Simulation summary

Cr5MoGe2 (space group P-4m2, no. 115); TPSS (remark: doubtful: it includes the strain energy of another functional's geometry); formation energy referenced to the Pm-3n phases of Cr3Ge and Mo3Ge: 39.19 meV atom⁻¹
CrMo5Ge2 (space group P-4m2, no. 115); TPSS (remark: doubtful: it includes the strain energy of another functional's geometry); formation energy referenced to the Pm-3n phases of Cr3Ge and Mo3Ge: 32.69 meV atom⁻¹